First-principles data

Within GFN1-xTB (tight binding), monoclinic Ge3C2 [Cm, monoclinic] (-0.75% biaxial strain parallel to (001)) (remark: doubtful: it relaxed to a cell whose proportions differ from the given one's by over 8%) is found to have a V/N of 15 A^3/atom.